## KInGe2O6 [C2/c, no. 15]
r²SCAN results
stiffness matrix element C46: -2.4 GPa